When Li2NH in Pmmn, no. 59 is calculated with r²SCAN+D3, the total magnetic moment per atom is 0.0 Bohr magnetons per atom.
When TlF in Cmcm, no. 63 is calculated with r²SCAN+rVV10, the total magnetic moment per atom is 0.0 Bohr magnetons per atom.
When NbInPbS2 in Amm2, no. 38 is calculated with r2SCAN, the total magnetic moment per atom is 0.0 Bohr magnetons per atom.
When Nb2TaN5 in Cmc2_1, no. 36 is calculated with r2SCAN, the total magnetic moment per atom is 0.0 Bohr magnetons per atom.
We ran r2SCAN on NaNbO2(OH)2 in Pc and found that its total magnetic moment per atom is 0.0 Bohr magnetons per atom.
When BiAgS2 in R-3m, no. 166 is calculated with HSE06, the total magnetic moment per atom is 0.0 Bohr magnetons per atom.
When ThCuSnH in P3m1 is calculated with r2SCAN, the total magnetic moment per atom is 0.0 Bohr magnetons per atom.
We ran r2SCAN on PbTh2 in P6_3/mmc, no. 194 and found that its total magnetic moment per atom is 0.0 Bohr magnetons per atom.
When LiPH2S2 in C2/m, no. 12 is calculated with r²SCAN+D4, the total magnetic moment per atom is 0.0 Bohr magnetons per atom.
We ran r2SCAN on Ra5Ba in Cmmm and found that its total magnetic moment per atom is 0.0 Bohr magnetons per atom.
When Cs3Tl(TeO3)2 in Cm is calculated with HSE06, the total magnetic moment per atom is 0.0 Bohr magnetons per atom.
We ran HSE06 on stannite HgCu2GeTe4 in I-42m, no. 121 and found that its total magnetic moment per atom is 0.0 Bohr magnetons per atom.
When PtRhHfSc in F-43m, no. 216 is calculated with PBEsol, the total magnetic moment per atom is 0.0 Bohr magnetons per atom.
When CsPbClF2 in Cm is calculated with r²SCAN+rVV10, the total magnetic moment per atom is 0.0 Bohr magnetons per atom.
We ran r²SCAN+rVV10 on zuktamrurite (FeP2) and found that its total magnetic moment per atom is 0.0 Bohr magnetons per atom.
When BiGaCs2H2 in Imm2, no. 44 is calculated with r²SCAN+rVV10, the total magnetic moment per atom is 0.0 Bohr magnetons per atom.